1. 3R-YCuO2: r2SCAN+U wavenumber of the strongest IR band 326 cm^-1, IIR of the most intense line 1444 km/mol per formula unit, total IR intensity per unit volume 37.17 km/mol per Å³, relative contribution of the strongest band to the total infrared intensity 63 %, maximum phonon frequency ω_max at the Gamma point (no NAC) 667 cm^-1
2. In2TaNbO6 (R3): DFT-HSE06 atomic volume 19.0 Å³/atom
3. MgSb2As2Te6I2 (C2221), spin-unpolarized: DFT-r2SCAN crystal density 5.29 g/cc, crystal binding energy relative to isolated atoms 2.49 eV per atom
4. HfPo (P4/nmm): r2SCAN+D4 bulk elastic modulus 44 GPa
5. LuNi2CuZn2 (Cmmm): DFT-r2SCAN formation energy per atom -0.35 eV per atom
6. HgTiO3 (mercury titanate) (R-3): HSE06, on the structure from r2SCANh electronic contribution to the relative permittivity at the HSE06 level 5.59
7. Pt5Al2O4 (P-3m1), (01-11) face: DFT-r2SCAN work function Φ 5.21 eV
8. DyTa7O19 (P-6c2): Boltzmann equation in r2SCAN relative coherence contribution to the lattice thermal conductivity at room temperature (BTE, r2SCAN) 31.97 %, ⟨Γ/ω⟩ (phonon BTE, r2SCAN, 300 K) 4.43 %, r2SCAN direction-averaged lattice thermal conductivity κL at room temperature 2.3 W m-1 K-1